DFT results

formula & space group & theory & computed bandgap [eV] & lab value \\
\hline
LiCaMnF6 & C2/c & hybrid DFT (HSE06) & 3.4 & - \\
SbF5 & C2/c & hybrid DFT (HSE06) & 6.3 & - \\
Li3 Np1 O4 & I4/mmm, No. 139 & hybrid DFT (HSE06) & 3.1 & - \\
Cd1 F4 K2 & Pbam, No. 55 & DFT (r2SCAN) & 4.9 & - \\
TiFe4Pd & F-43m & DFT (r2SCAN) & 0.0 & - \\
Pd1 Pt5 & P4/mmm, No. 123 & hybrid DFT (HSE06) & 0.0 & - \\
α-cristobalite AlPO$_4$ & - & hybrid DFT (HSE06) & 7.5 & AlPO4 (phase not stated): optical gap = 8.1 eV \\
Ag2 O8 Se2 U1 & P2$_1$/c, No. 14 & hybrid DFT (HSE06) & 3.3 & - \\
Ca1 F4 Zn1 & Cmc2$_1$, No. 36 & hybrid DFT (HSE06) & 6.9 & - \\
Au3 In1 Pd3 & R$\bar{3}$m, No. 166 & hybrid DFT (HSE06) & 0.0 & - \\
La6 N4 P1 & Cmcm, No. 63 & hybrid DFT (HSE06) & 0.0 & - \\
orthorhombic Ca$_2$Si & - & hybrid DFT (HSE06) & 0.7 & band gap = 0.9 eV (298 K) \\
rhombohedral BaCN$_2$ & - & hybrid DFT (HSE06) & 3.3 & - \\
CuHgPtO4 & Imma & hybrid DFT (HSE06) & 1.9 & - \\
Ce3 N1 S3 & Pnma, No. 62 & DFT (r2SCAN) & 0.0 & - \\
Mg1 S4 Ti2 & C2, No. 5 & hybrid DFT (HSE06) & 0.5 & - \\